First-principles data

* Rb2AgAs (Cmcm): DFT (r2SCAN) magnetization M 0.00 μ_B/atom
* BaCuSb (P63/mmc): hybrid DFT (HSE06) calculated minimum vertical gap between the valence and conduction bands 0.63 eV